Calculated properties

Formula	Space group	Theory	Largest lasting moment of a d shell in the paramagnet [μB]	Largest instantaneous moment of a d shell [μB]	Mass enhancement of the quasiparticles
IrNiPb4	P4/mmm	PBEsol+DMFT	0.063	0.962	1.098
orthorhombic BaRhGe₃	Fmm2	PBEsol+DMFT	0.019	1.140	1.032